orthorhombic cesium peroxide (space group Immm), ε_[001] = +3%, uniaxial by GLLB-SC => reciprocal of the direction-averaged inverse hole effective mass 2.236 m_e
tetragonal Au2BC2 (space group I4/mmm) by DFT-PBE => formation enthalpy 1.12 eV per atom